Calculated properties

crystal, space group, functional, remark, "energy of mixing ΔE_mix (reference states: TaRh3 and NbRh3, both in space group Pm-3m) [meV atom⁻¹]"
TaNbRh6, P4/mmm, DFT (LDA), doubtful: it includes the strain energy of another functional's geometry, 0.584